Calculated properties

With DFT-LDA, we obtain for the (3 1 1) facet of palladium silicide (Pd2Si) [Fm-3m] (11.9 Å thick) a work function of 4.9 eV. When Pd2Si (P-62m) is measured, the work function is 5.1 eV (approximate mid-value of reported values).